[rev-vdW-DF2] CHC(O)O(ads) → CC(O)O(ads) + H(ads) on the Ru(101̄5) surface (remark: this method missed its lab check): activation energy from the adsorbed reactant = 0.30 eV
[r2SCAN+rVV10//rev-vdW-DF2] scission of surface-bound CH₃OH into surface-bound CH₃ and OH on Mo(321) (remark: the same calculation in rev-vdW-DF2 missed its lab check): activation energy from the adsorbed reactant = 0.77 eV, transition-state energy referenced to the vapor-phase reactant = -0.43 eV